DFT results

compound & space group & case & method & result \\
\hline
ordered Na$_{0.5}$Li$_{0.5}$TaO$_{3}$ & Cmmm & - & MACE-MPA-0+D3(BJ) (machine-learned potential) & mean atomic volume 11.7 Å³/atom \\
ordered In$_{0.375}$Ga$_{0.375}$Al$_{0.25}$As & P3m1 & -2.4% biaxial strain in the (0001) plane & GFN1-xTB (tight binding) & E$_{strain}$ 10.14 meV per atom; average in-plane normal stress (+ tensile, − compressive) -2.887 GPa \\
CuGaAsCl & R3m & - & PBE+D3(BJ) & density of states within about 0.2 eV of the Fermi energy 0.260 states/eV per atom \\
ordered Sc$_{0.5}$In$_{0.5}$N & C2 & - & GGA-PBE & Hill-averaged shear modulus G$_{H}$ 103.2 GPa; Young's modulus (Voigt–Reuss–Hill average) 259.3 GPa \\